Simulation summary

1. an O vacancy holding one H in amorphous In-Ga-Zn oxide (In:Ga:Zn = 5:1:6), mean over 5 sites with 2 In + 2 Zn around the site, Fermi level at the conduction band minimum, against ½O2 and ½H2: HSE (remark: a learned potential made the glass; not checked against measurements; some of its traps are shallow in r2SCAN, and may ionise in a larger cell) E_f (q = -1) 4.27 eV
2. an O vacancy near the interface of amorphous ZrO2 on amorphous Al2O3, 1.8 Å into the amorphous ZrO2 from interface 1, at a site bonded to 4 Zr, Fermi level at the VBM of amorphous ZrO2, against O2 molecules: HSE (remark: one site in one model; a lower structure may be missing; not checked against measurements) E_f (q = +2) -3.45 eV
3. adsorbed Mo atom on O-covered Mo(110) (O coverage 10.7 nm⁻²), lateral cell area: 1.12 nm²: RPBE//rev-vdW-DF2 (remark: the same calculation in rev-vdW-DF2 missed its lab check on clean surfaces; the layer has a lower arrangement that the search missed) ΔE_form vs. Mo(s) 1.68 eV, coverage-induced change in adsorption energy from the clean surface (positive if weaker) 0.69 eV
4. an O vacancy near the interface of SiO2 on Si(001) (model 3), 0.3 Å into the Si from interface 1, at a site bonded to 2 Si, Fermi level at the VBM of Si, against O2 molecules: r²SCAN (remark: one site in one model; not checked against measurements) E_f (q = 0) 5.14 eV
5. interstitial H near the Si(001)/HfO₂ interface, 3.7 Å into the Si from interface 1, the upper (001) face of Si against HfO2, bonded to 2 Si at charge +1, bonded to 1 Si at charge -1, Fermi level at the VBM of Si, against H2 molecules: r²SCAN (remark: one site in one model; its depth differs with its charge; not checked against measurements) E_f (q = -1) 2.12 eV
6. SiH2N(C(CH3)(NCH(CH3)2))(CH(CH3)2) adsorbed on Ni-terminated δ-Ni2Si(100) (axes b < a < c): rev-vdW-DF2 (remark: this method missed its lab check) formation energy relative to CH₄(g), NH₃(g), SiH₄(g) and H₂(g) 3.60 eV
7. SiH/Ir(111): r2SCAN+rVV10//rev-vdW-DF2 (remark: the same calculation in rev-vdW-DF2 missed its lab check) reaction energy of formation from gaseous SiH₄ and gaseous H₂ -2.34 eV
8. CH₃CH(CH)CH₃ adsorbed on CoAl(110) exposing both Al and Co atoms: optB88-vdW//rev-vdW-DF2 (remark: the same calculation in rev-vdW-DF2 missed its lab check; some starts fell apart, so it may be short-lived) reaction energy of formation from gaseous CH₄ and gaseous H₂ 2.33 eV
9. F-doped amorphous In-Zn-O (one F_O, In:Zn = 1:5), O site, host d(O–Zn) = 1.94, 1.94, 2.03, 2.14 Å, E_F = E_CBM, μ = ½E(F₂) and ½E(O₂): r²SCAN (remark: a learned potential made the glass; not checked against measurements; one site in one model) E_f (q = +1) -1.78 eV
10. peroxo species hosting self-trapped holes (charge state +2) in amorphous In-Ga-Zn-O (cation composition 2:1:3), within a few angstroms of one oxygen site at the valence band top, originally bonded to zinc at 1.93 Å and indium at 2.04 and 2.07 Å, Fermi level at the conduction band bottom, relative to the film without the defect: DD-PBE0 (remark: a learned potential made the glass; not checked against measurements, and a related check on crystals missed; one site in one model) E_f (q = +2) 3.65 eV
11. interstitial H near the Si(001)/Al₂O₃ interface, 0.2 Å into the Si from interface 2, the lower (001) face of Si against Al2O3, bonded to 1 O at charge +1, bonded to 1 Si at charge -1, Fermi level at the VBM of Si, against H2 molecules: r²SCAN (remark: one site in one model; not converged with the cell's size; its depth differs with its charge; not checked against measurements) E_f (q = +1) 0.56 eV
12. CH₃N(CH₂)NH₂/Ru(0001): RPBE//rev-vdW-DF2 (remark: the same calculation in rev-vdW-DF2 missed its lab check) formation energy relative to CH₄(g), NH₃(g) and H₂(g) 3.59 eV